Compound & Symmetry & Functional & Result & observed \\
\hline
Cs₄AuI₂Cl & P2/m & HSE06 hybrid DFT & calculated min. direct gap 4.00 eV; calculated Eg (with SOC) 3.87 eV; calculated smallest direct gap including spin–orbit coupling (SOC) 3.91 eV & - \\
InF₃ & R3̄c & GW (G₀W₀@r2SCAN) & calculated min. direct gap 8.59 eV; Z factor at the valence band edge 0.80; quasiparticle residue at the bottom of the conduction band 0.87; calculated Eg (with SOC) 8.56 eV; calculated smallest direct gap including spin–orbit coupling (SOC) 8.58 eV & band gap 8.2 eV \\